Simulation summary

| Compound | Case | Theory | Remark | Result |
|---|---|---|---|---|
| polar orthorhombic (Pca21) Hf$_{0.5}$Zr$_{0.5}$O$_{2}$ with La on 6.25% of the cation sites and compensating vacancies on 1.56% of the O sites | (001) film at -3% biaxial strain, one quasi-random Hf15Zr15La2O63 cell, uniform polarization reversal with the polar and spacer layers swapping roles | HSE06 on r²SCAN+rVV10 geometries | - | computed band gap (at the transition state) 5.12 eV |
| antipolar orthorhombic (Pbca) HfO2 with La on 6.25% of the cation sites and Mo on 3.12% of the cation sites | stress-free, one quasi-random Hf29La2MoO64 cell | HSE06 on r²SCAN+rVV10 geometries | not checked against measurements | computed band gap (counting any defect levels) 3.11 eV |
| polar orthorhombic (Pca21) Hf$_{0.5}$Zr$_{0.5}$O$_{2}$ with Sc on 6.25% of the cation sites and compensating vacancies on 1.56% of the O sites | clamped to the polar phase's (111) plane at +3% biaxial strain, in its own lowest orientation, one quasi-random Hf15Zr15Sc2O63 cell | HSE06 on r²SCAN+rVV10 geometries | not checked against measurements | computed band gap (counting any defect levels) 5.11 eV |
| tetragonal (P42/nmc) HfO2 with Y on 12.5% of the cation sites, Si on 6.25% of the cation sites and compensating vacancies on 3.12% of the O sites | stress-free, one quasi-random Hf26Y4Si2O62 cell | r²SCAN+rVV10 | not checked against measurements | computed band gap (counting any defect levels) 4.86 eV |
| wurtzite GaN with silicon substituted on 6.25% of cation sites and a compensating cation-vacancy concentration of 2.08% of cation sites | stress-free, one quasi-random Ga44Si3N48 cell, lowest unconstrained path found for polarization reversal in 48 formula units | HSE06 on r²SCAN+rVV10 geometries | - | computed band gap (at the transition state) 2.52 eV |
| cubic rocksalt (B1) Al$_{0.75}$Sc$_{0.25}$N with calcium and zirconium substituting 4.17% and 4.17% of the cations, respectively | stress-free, one quasi-random Al32Sc12Zr2Ca2N48 cell | HSE06 on r²SCAN+rVV10 geometries | this method missed its lab check | computed band gap (counting any defect levels) 2.39 eV |
| gallium-doped Al$_{0.83}$Sc$_{0.17}$N, rocksalt phase, doping level 33.3% of cation sites | stress-free, one quasi-random Al24Ga16Sc8N48 cell | HSE06 on r²SCAN+rVV10 geometries | this method missed its lab check | computed band gap (counting any defect levels) 3.70 eV |
| polar orthorhombic (Pca21) Hf$_{0.5}$Zr$_{0.5}$O$_{2}$ with Ba on 3.12% of the cation sites and compensating vacancies on 1.56% of the O sites | (001) film at 0% biaxial strain, one quasi-random Zr16Hf15BaO63 cell | r²SCAN+rVV10 | not checked against measurements | computed band gap (counting any defect levels) 4.32 eV |
| Pca2₁ Hf$_{0.5}$Zr$_{0.5}$O$_{2}$ with In on 12.5% and Nb on 12.5% of the cation sites | stress-free, one quasi-random Hf12Zr12In4Nb4O64 cell | LDA | not checked against measurements | computed band gap (counting any defect levels) 3.07 eV |
| Sn:HfO$_{2}$ in the antipolar Pbca phase, 37.5 cation% Sn | stress-free, one quasi-random Hf20Sn12O64 cell | HSE06 on r²SCAN+rVV10 geometries | not checked against measurements | computed band gap (counting any defect levels) 4.58 eV |
| polar orthorhombic (Pca21) HfO2 with Ce on 12.5% of the cation sites | stress-free, one quasi-random Hf28Ce4O64 cell, uniform polarization reversal with oxygen crossing the cation planes, through Pbcm | HSE06 on r²SCAN+rVV10 geometries | - | computed band gap (at the transition state) 3.80 eV |
| polar orthorhombic (Pca21) ZrO$_{2}$ with Sr on 3.12% of the cation sites and compensating vacancies on 1.56% of the O sites | clamped to the polar phase's (111) plane at +2% biaxial strain, in its own lowest orientation, one quasi-random Zr31SrO63 cell | HSE06 on r²SCAN+rVV10 geometries | not checked against measurements | computed band gap (counting any defect levels) 5.07 eV |
| anatase TiO2 | (001) film clamped to the lattice of SrRuO3, space group P41212 | LDA | not checked against measurements | computed band gap 1.91 eV |
| layered hexagonal (held flat) Al0.67Sc0.33N with Ga on 16.7% of the cation sites | clamped to the wurtzite phase's (0001) plane at +2% biaxial strain, one quasi-random Al24Sc16Ga8N48 cell | HSE06 on r²SCAN+rVV10 geometries | this method missed its lab check | computed band gap (counting any defect levels) 2.72 eV |
| HfO$_{2}$ in space group Pca2₁ (No. 29) | (001) film at -1% biaxial strain, uniform polarization reversal through the tetragonal structure | HSE06 on r²SCAN+rVV10 geometries | - | computed band gap (at the transition state) 6.43 eV |
| Pca2₁ ZrO$_{2}$ with In on 6.25% and Nb on 6.25% of the cation sites | stress-free, one quasi-random Zr28In2Nb2O64 cell | HSE06 | not checked against measurements | computed band gap (counting any defect levels) 4.79 eV |
| dysprosium-doped GaN, rocksalt phase, doping level 8.33% of cation sites | stress-free, one quasi-random Ga44Dy4N48 cell | HSE06 on r²SCAN+rVV10 geometries | this method missed its lab check; 4f levels left out | computed band gap (counting any defect levels) 1.82 eV |
| B3-type Ga$_{0.75}$Sc$_{0.25}$N with Al at 25% cation-site occupancy | stress-free, one quasi-random Ga24Sc12Al12N48 cell | r2SCAN | the same calculation in HSE06 missed its lab check | computed band gap (counting any defect levels) 3.21 eV |
| a 5-layer stack of MoS2 in AbA CaC BcB CaC AcA stacking | sites lettered from the bottom, anions in capitals | rev-vdW-DF2 | not checked against measurements | computed band gap 0.94 eV |
| polar orthorhombic (Pca21) ZrO$_{2}$ with Y on 6.25% of the cation sites and compensating vacancies on 1.56% of the O sites | (001) film at -3% biaxial strain, one quasi-random Zr30Y2O63 cell, uniform polarization reversal through the tetragonal structure | HSE06 on r²SCAN+rVV10 geometries | - | computed band gap (at the transition state) 5.09 eV |
| wurtzite GaN with In on 41.7% of the cation sites | stress-free, one quasi-random Ga28In20N48 cell | PBEsol | the same calculation in HSE06 missed its lab check | computed band gap (counting any defect levels) 0.71 eV |
| Hf$_{0.5}$Zr$_{0.5}$O$_{2}$:Ce (Pca2₁, Ce on 18.8% of cation sites) | stress-free, one quasi-random Hf13Zr13Ce6O64 cell | HSE06 | not checked against measurements | computed band gap (counting any defect levels) 3.92 eV |
| Ca and Ti co-doped wurtzite AlN (16.7% and 16.7% of cation sites, respectively) | (0001) film at -1% biaxial strain, one quasi-random Al32Ca8Ti8N48 cell | HSE06 on r²SCAN+rVV10 geometries | this method missed its lab check | computed band gap (counting any defect levels) 2.48 eV |
| tetragonal (P42/nmc) Hf0.5Zr0.5O2 | stress-free, one quasi-random Hf16Zr16O64 cell | HSE06 on r²SCAN+rVV10 geometries | - | computed band gap 5.95 eV |
| HfO$_{2}$:Zr (Pca2₁, Zr on 75% of cation sites) | stress-free, one quasi-random Zr24Hf8O64 cell | HSE06 on r²SCAN+rVV10 geometries | - | computed band gap (counting any defect levels) 5.61 eV |
| barium and tantalum co-doped ZrO$_{2}$, monoclinic P21/c polymorph, 3.12% and 6.25% of cation sites respectively | stress-free, one quasi-random Zr29Ta2BaO64 cell | r²SCAN+rVV10 | not checked against measurements | computed band gap (counting any defect levels) 3.75 eV |
| Y-doped rutile TiO$_{2}$ with 1 Y replacing Ti and 1 interstitial H per 16 formula units | lowest arrangement found, stress-free, space group P1 | DD-PBE0 on r²SCAN+rVV10 geometries | not checked against measurements; the rutile cell can't hold a distortion that may lower it | computed band gap 3.18 eV |
| 8-formula-unit BaTiO$_{3}$ perovskite supercell with 3 Hf substituted for Ti | one quasi-random cell, stress-free, space group Cm | HSE06 on r²SCAN+rVV10 geometries | not checked against measurements | computed band gap 4.14 eV |
| wurtzite AlN with 33.3% Dy on the cation sublattice | stress-free, one quasi-random Al32Dy16N48 cell | LDA | the same calculation in HSE06 missed its lab check; 4f levels left out | computed band gap (counting any defect levels) 2.68 eV |
| tetragonal (P42/nmc) HfO2 with Mg on 3.12% of the cation sites and compensating vacancies on 1.56% of the O sites | clamped to the polar phase's (111) plane at +3% biaxial strain, in its own lowest orientation, one quasi-random Hf31MgO63 cell | HSE06 on r²SCAN+rVV10 geometries | not checked against measurements; the tetragonal cell is distorted, and is tetragonal only on average | computed band gap (counting any defect levels) 5.77 eV |
| tetragonal P42/nmc phase of ZrO$_{2}$ with Gd (12.5% of cation sites) and Ti (6.25% of cation sites), charge-balanced by vacancies on 3.12% of the O sublattice | stress-free, one quasi-random Zr26Gd4Ti2O62 cell | HSE06 on r²SCAN+rVV10 geometries | not checked against measurements; 4f levels left out | computed band gap (counting any defect levels) 5.00 eV |
| non-polar orthorhombic HfO$_{2}$ (space group Pbcn) doped with 3.12 cat.% Sr and charge-balanced by oxygen vacancies on 1.56% of oxygen sites | stress-free, one quasi-random Hf31SrO63 cell | PBEsol | not checked against measurements | computed band gap (counting any defect levels) 3.80 eV |